Calculated properties

[r2SCAN+D3(BJ)-ATM] silver tin selenide (Ag4Sn2Se5) in #166, (10-11) surface plane, 7.2 Å thick layer: computed E_g = 0.00 eV
[r2SCAN] ScIrGa2 in P21/m: volume per atom = 16.7 Å³/atom
[vdW-DF3-opt2] CrB-type strontium monogermanide, (001) surface plane, 14.5 Å thick layer: N(E) within ~0.2 eV of E_F = 0.261 states/eV per atom
[CAM-B3LYP] In7As3Sb4 in #8: computed largest eigenvalue gap in the neighborhood of the Fermi level = 1.706 eV, computed E_gap (HOMO-LUMO) = 1.706 eV